Calculated properties

Compound	Space group	Case	Functional	Remark	Result
MoC	P-6m2, #187	Ge dissolved, rich limits from the elemental reference phases or the onset of spontaneous vacancy formation, neglecting secondary compound phases	PBEsol on r2SCAN geometries	the same calculation in r2SCAN missed its lab check	equilibrium activation energy Q for diffusion via C vacancies in the Mo-rich limit, measured from its lowest-energy site 4.17 eV; equilibrium activation energy Q for diffusion via C vacancies in the C-rich limit, measured from its lowest-energy site 4.62 eV
ZrC	Fm-3m, #225	Ni dissolved, rich limits from the elemental reference phases or the onset of spontaneous vacancy formation, neglecting secondary compound phases	PBEsol on r2SCAN geometries	the same calculation in r2SCAN missed its lab check	equilibrium activation energy Q for diffusion via C vacancies in the Zr-rich limit, measured from its lowest-energy site 2.42 eV; equilibrium activation energy Q for diffusion via C vacancies in the C-rich limit, measured from its lowest-energy site 3.39 eV